We ran TASK on V_O–2F complex near the interface of m-HfO2(001) on a-SiO2 (1.5 Å into the monoclinic HfO2 from interface 1) (remark: one site in one model; one charge is only metastable; the same calculation in HSE06 missed its lab check) and found that its defect level (-1/-2) measured from the valence band edge of monoclinic HfO2 is 5.77 eV.